Simulation summary

formula, space group, theory, result
F6PdSr, "R-3m, no. 166", r²SCAN, heat of formation -2.6 eV atom⁻¹
K2O11P4, "Pba2, no. 32", r²SCAN, theoretical bandgap energy 5.9 eV
AsFeKO4, "R-3, no. 148", r2SCAN+U, atomic volume 15 Å3/atom
BaPdSbSn2, "I4mm, no. 107", r²SCAN, atomic volume 28 Å3/atom
AlFe2Ni, "P4_2/mmc, no. 131", r²SCAN, atomic volume 12 Å3/atom
C2EuK2O6, "R-3m, no. 166", r²SCAN, magnetic moment per atom 0.6 μB/atom
CeGeNi, "P6_3/mmc, no. 194", r²SCAN, ρ_calc 7.84 g/cm^3; energy relative to competing phases -37 meV/atom; cohesive energy 4.92 eV atom⁻¹
Ag2AsCs, "P4/nmm, no. 129", r2SCAN+rVV10, atomic volume 31 Å3/atom
full-Heusler MnRh2Ti, -, r²SCAN, max. atomic moment 3.99 μ_B; magnetization 1.00 T; magnitude of the spin polarization at the Fermi level 25 %; energy change from FM to the most stable non-FM ordering 83 meV per magnetic atom
F6MgZr, "Fm-3m, no. 225", GGA-PBE, modulus of elasticity in shear 35 GPa; E 91 GPa
AuKO2, "C2/c, no. 15", r²SCAN, heat of formation -0.9 eV atom⁻¹
GaNi2Sc, "P6_3/mmc, no. 194", GGA-PBE, magnetic moment per atom 0.0 μB/atom
Ba2BiTaO6, R-3, DD-RSH-CAM with spin-orbit coupling, theoretical DD-RSH-CAM minimum direct gap minus fundamental gap 0.03 eV
LiFeCr2O8, P-4, r2SCAN+U, max. atomic moment 3.76 μ_B; magnetization 0.00 T; energy change from FM to the most stable non-FM ordering -11 meV per magnetic atom
paraelectric P2S6Sn2, -, HSE, theoretical direct gap E_g^dir 2.41 eV
Mn2CoH7, C2, a test of r2SCAN's magnetic order (no splitting calculated), average altermagnetic spin splitting (HSE06) 0.000 eV